DFT results

Within rev-vdW-DF2, the reaction CoCp(CO)* → Co(Cp)* + CO* on Co(0001) (remark: the saddle has no imaginary mode on a rigid slab; the barrier may be far too high, as the path may not begin at the reactant's lowest pose; an earlier saddle may be higher) is found to have a Co-O distance in the transition state (breaking bond) of 2.90 Å, a net Bader charge on the adsorbate in the transition state of -0.81 e and a zero-point correction to the forward barrier of -0.16 eV.
Within rev-vdW-DF2, the reaction Co(acac)* + H* → Co* + Hacac* on Si-terminated CoSi2(111) (Hacac: acetylacetone (enol), acac: acetylacetonate) is found to have a Co-O distance in the transition state (breaking bond) of 2.38 Å, a O-H distance in the transition state (forming bond) of 1.26 Å, a magnitude of the transition state's imaginary frequency (rigid slab) of 1168 cm-1, a net Bader charge on the adsorbate in the transition state of -0.63 e and a zero-point correction to the forward barrier of -0.08 eV.